Calculated properties

crystal; method; remark; adsorption energy relative to the free atom (negative = bound) [eV]
isolated N adatom on Ru(0001); DFT-PBEsol; not checked against measurements; -6.823
Mo monomer on W(110) with a quarter of the first-layer atoms replaced by Ti; DFT-PBEsol; "the same calculation in r2SCAN+rVV10 missed its lab check on metal adatoms; the added element's arrangement is assumed"; -6.226
single Pd adatom on a pseudomorphic Pd monolayer on Cu(111); r²SCAN+rVV10; "this method missed its lab check on metal adatoms; the adatom is metastable, as it's lower once it enters or rearranges the surface; the added element's arrangement is assumed"; -3.226
Cu monomer on Ta(110) with a quarter of the first-layer atoms replaced by Pt; RPBE; "the same calculation in r2SCAN+rVV10 missed its lab check on metal adatoms; the added element's arrangement is assumed"; -3.001